DFT results

According to HSE06, V_Ga near the interface of Si3N4 on the polar faces of Al0.25Ga0.75N (Al0.25Ga0.75N side of interface 2, the N-face (000-1) of Al0.25Ga0.75N facing Si3N4, 3.9 Å in, 4 N neighbours) (remark: one site in one model; the defect moves or rebonds away from this site; not converged with the cell's size; this method missed its lab check) has a vertical CTL from q = -2 to q = -3 with respect to the Al0.25Ga0.75N VBM of 3.37 eV, an E_rel (q: -2 → -3, after the vertical transition) of 0.76 eV, a vertical CTL from q = -3 to q = -2 with respect to the Al0.25Ga0.75N VBM of 1.92 eV, an E_rel (q: -3 → -2, after the vertical transition) of 0.69 eV and a ΔQ between the relaxed geometries of charge states -2 and -3 of 2.3 amu^½ Å.